Calculated properties

Within hybrid DFT (HSE06), ordered YSc$_{0.5}$In$_{0.5}$N$_{2}$ (space group No. 123) ((001) in-plane biaxial strain of +3%, no out-of-plane cell relaxation) is found to have a calculated smallest direct gap of 0.453 eV, an energy relative to the unstrained cell of 29.42 meV/atom and a mean in-plane stress, positive in tension of 10.97 GPa. Within DD-r²SCANH, InLi$_{2}$RbBr$_{5}$Cl (space group No. 1) is found to have a calculated smallest direct gap of 5.989 eV.